Compound & Case & Theory & Remark & (+1/0) CTL above the VBM [eV] & Pressure dependence of the (+1/0) level above E$_{V}$, d(E$_{T}$ − E$_{V}$)/dP [meV/GPa] & d(E$_{C}$ − E$_{T}$)/dp, +1/0 level [meV/GPa] \\
\hline
ZB GaAs & nearest-neighbor Ga$_{As}$–B$_{Ga}$ pair, most stable geometry for each charge state & HSE06 & the spin is unsure & 0.20 & -16 & 133 \\